trigonal TaNbC in P3m1, biaxially strained by +3% in the (11-20) plane | DFT (PBEsol) | a 3.158 angstrom | c-axis lattice parameter 5.082 angstrom | calculated density 11.08 g/cc | mean distance to the closest neighbouring atom 2.182 angstrom | shortest Ta–X distance (X in the first shell) 2.178 angstrom | longest Ta–X distance (X = first-shell neighbor) 2.226 angstrom
orthorhombic Y<sub>3</sub>Sc<sub>3</sub>FeSb<sub>2</sub> in Amm2, uniaxially strained by +1% along [010] | DFT (r2SCAN) | a 4.059 angstrom | unit-cell edge length b 13.77 angstrom | c-axis lattice parameter 7.910 angstrom | calculated density 5.265 g/cc | mean distance to the closest neighbouring atom 2.884 angstrom | shortest Fe–X distance (X in the first shell) 2.647 angstrom